Computed values

r²SCAN predicts that Sr3 Zn4 (space group Cmcm, #63) has an interband ε2 (3 eV) of 5.8 and an interband ε2 (5 eV) of 2.9.

r²SCAN gives Ni1 Pd2 Zn3 (space group P-3m1, #164) an interband ε2 (3 eV) of 8.0 and an interband ε2 (5 eV) of 6.2.

r²SCAN predicts that Cr1 Ta1 V1 (space group Imma, #74) has an interband ε2 (3 eV) of 20 and an interband ε2 (5 eV) of 13.

r²SCAN predicts that Ge1 S3 Sc6 Se2 (space group C2/m, #12) has an interband ε2 (0.5 eV) of 51, an interband ε2 (0.75 eV) of 22, an interband ε2 (1 eV) of 8.1, an interband ε2 (1.25 eV) of 4.8, an interband ε2 (1.5 eV) of 4.0 and an interband ε2 (2 eV) of 6.2.

r²SCAN predicts that BaMg2Ag2 (space group I4/mmm) has an interband ε2 (0.5 eV) of 72, an interband ε2 (0.75 eV) of 61, an interband ε2 (1 eV) of 47, an interband ε2 (1.25 eV) of 26, an interband ε2 (1.5 eV) of 15 and an interband ε2 (2 eV) of 9.7.

r²SCAN gives PuOs2 (space group Fd-3m) an interband ε2 (3 eV) of 19 and an interband ε2 (5 eV) of 11.

r²SCAN gives Al2 Au10 Bi1 (space group Fmmm, #69) an interband ε2 (0.5 eV) of 109, an interband ε2 (0.75 eV) of 77, an interband ε2 (1 eV) of 55, an interband ε2 (1.25 eV) of 41, an interband ε2 (1.5 eV) of 30 and an interband ε2 (2 eV) of 17.

r²SCAN gives S5 Sc6 Se1 (space group C2/m, #12) an interband ε2 (0.5 eV) of 30, an interband ε2 (0.75 eV) of 34, an interband ε2 (1 eV) of 25, an interband ε2 (1.25 eV) of 9.9, an interband ε2 (1.5 eV) of 5.8 and an interband ε2 (2 eV) of 3.2.

r²SCAN predicts that Cu4 Ge4 Hf2 Zr1 (space group Immm, #71) has an interband ε2 (0.5 eV) of 43, an interband ε2 (0.75 eV) of 26, an interband ε2 (1 eV) of 26, an interband ε2 (1.25 eV) of 20, an interband ε2 (1.5 eV) of 17 and an interband ε2 (2 eV) of 19.

r²SCAN predicts that La2Bi2O7 (space group Fd-3m) has an interband ε2 (3 eV) of 1.8 and an interband ε2 (5 eV) of 1.3.

r²SCAN gives Cu3 Ge4 Y2 Zn1 (space group P-4m2, #115) an interband ε2 (3 eV) of 16 and an interband ε2 (5 eV) of 8.7.

r²SCAN predicts that In1 Sr3 Zn2 (space group Cmmm, #65) has an interband ε2 (0.5 eV) of 69, an interband ε2 (0.75 eV) of 28, an interband ε2 (1 eV) of 19, an interband ε2 (1.25 eV) of 14, an interband ε2 (1.5 eV) of 13 and an interband ε2 (2 eV) of 12.

r²SCAN+rVV10 gives Cm2SiI2 (space group P-3m1) an interband ε2 (0.5 eV) of 8.0, an interband ε2 (0.75 eV) of 4.8, an interband ε2 (1 eV) of 6.0, an interband ε2 (1.25 eV) of 7.2, an interband ε2 (1.5 eV) of 5.3 and an interband ε2 (2 eV) of 3.2.

r²SCAN gives Al1 Ga3 La2 Pd4 (space group P-4m2, #115) an interband ε2 (3 eV) of 6.5 and an interband ε2 (5 eV) of 6.0.

r²SCAN gives Bi3 Cu1 Ti2 (space group P-4m2, #115) an interband ε2 (0.5 eV) of 40, an interband ε2 (0.75 eV) of 35, an interband ε2 (1 eV) of 25, an interband ε2 (1.25 eV) of 23, an interband ε2 (1.5 eV) of 26 and an interband ε2 (2 eV) of 26.

r²SCAN predicts that La1 S4 Sc2 (space group Cmcm, #63) has an interband ε2 (3 eV) of 0.71 and an interband ε2 (5 eV) of 8.1.

r²SCAN predicts that Al1 Au11 La1 (space group C2/m, #12) has an interband ε2 (0.5 eV) of 105, an interband ε2 (0.75 eV) of 64, an interband ε2 (1 eV) of 47, an interband ε2 (1.25 eV) of 39, an interband ε2 (1.5 eV) of 25 and an interband ε2 (2 eV) of 16.

r²SCAN predicts that B4 Ir3 Rh2 Y2 (space group Fmmm, #69) has an interband ε2 (0.5 eV) of 24, an interband ε2 (0.75 eV) of 14, an interband ε2 (1 eV) of 17, an interband ε2 (1.25 eV) of 28, an interband ε2 (1.5 eV) of 24 and an interband ε2 (2 eV) of 23.

r²SCAN gives Ag3 Se2 (space group C2/m, #12) an interband ε2 (3 eV) of 9.8 and an interband ε2 (5 eV) of 5.1.

r²SCAN gives Rh1 Y2 Zn1 (space group P4/mmm, #123) an interband ε2 (3 eV) of 8.5 and an interband ε2 (5 eV) of 11.

r²SCAN gives Ca1 N1 Pd1 (space group P42/mmc, #131) an interband ε2 (3 eV) of 5.1 and an interband ε2 (5 eV) of 4.6.

r²SCAN predicts that Hf1 Nb1 Rh6 (space group P4/mmm, #123) has an interband ε2 (0.5 eV) of 34, an interband ε2 (0.75 eV) of 36, an interband ε2 (1 eV) of 48, an interband ε2 (1.25 eV) of 37, an interband ε2 (1.5 eV) of 38 and an interband ε2 (2 eV) of 35.

r²SCAN gives Al1 Cu2 Hf2 (space group P4/mbm, #127) an interband ε2 (0.5 eV) of 48, an interband ε2 (0.75 eV) of 48, an interband ε2 (1 eV) of 39, an interband ε2 (1.25 eV) of 33, an interband ε2 (1.5 eV) of 30 and an interband ε2 (2 eV) of 24.

r²SCAN predicts that HoOs2 (space group P63/mmc) has an interband ε2 (3 eV) of 20 and an interband ε2 (5 eV) of 11.